Crystal, Symmetry, System, Theory, Remark, Result
SiSn(100) surface, No. 58, "hydrogen-terminated film, 12.0 Å thick", HSEsol, -, calculated direct band gap 1.726 eV
Co2In3, P-3m1, "Zn substituting for Co, 1 in 12", r2SCAN meta-GGA, "doubtful: the cells may differ in a second way, such as a distortion that only some of them made, so their differences needn't come from the stated change", lattice parameter along the a axis 4.428 Å; unit cell dimension c 5.364 Å; average nearest-neighbor distance at the 11-coordinate dopant site 2.802 Å; relative variation of the volume per atom 2.178 %
ScZrZn2, -, "thin (010)-oriented layer, ~14 Å slab cut parallel to {110} of the cubic parent structure, with Lu occupying the outermost Sc sites", DFT (PBEsol), -, calculated band gap Eg 0.00 eV
TiTaCo5Pt, No. 25, "point defect Nb_Ta, 1 out of 4", r²SCAN-L, -, DOS near EF (about ±0.4 eV) 0.949 states/eV per atom